When F-43m ZnS(100) on Cmc21 SrBi2Ta2O9(100) is calculated with r2SCAN+rVV10, the minimum interfacial distance is 1.97 Å.